DFT results

1. MoOCl3···GeH3Cl product complex formed by gas-phase abstraction from MoOCl4 by GeH3, doublet spin state: ωB97M-V//ωB97X-D3(BJ) (remark: not checked against measurements) H − H(separated reactants) at 298 K -273.2 kJ mol⁻¹